Calculated properties

Q: What does rev-vdW-DF2 give for the reaction Ru(CH2CHCHCH2)(PhEt)* + O* → Ru(CH2CHCHCH2)* + cyclo[C(CH2CH3)(O)CHCHCHCHCH]* on Ru(0001) precovered with 5.0 O per nm² (1.59 nm² cell, PhEt: ethylbenzene) (remark: this method missed its lab check on clean surfaces' barriers; a pose with a barely broken bond is lower; an adsorbed state may be short-lived; the barrier may be far too high, as the path may not begin at the reactant's lowest pose; the barrier may be too low, as DFT didn't follow the whole path; DFT didn't follow the whole path)?
A: The E_TS − E_IS, with the reactants adsorbed separately as the initial state is 1.31 eV.

Q: What does rev-vdW-DF2 give for the reaction Ir(acac)(CO)2* + H* → Ir(CO)2* + Hacac* on Ir(100) (Hacac: acetylacetone (enol), acac: acetylacetonate) (remark: this method missed its lab check; the saddle is only one stage's, and another may be higher; DFT didn't follow the whole path)?
A: The E_TS − E_IS, with the reactants adsorbed separately as the initial state is 0.91 eV.

Task: estimate the RPBE//rev-vdW-DF2 result for the reaction CH2* + O* → CH* + OH* on Rh(100).
Answer: E_TS − E_IS, with the reactants adsorbed separately as the initial state 0.73 eV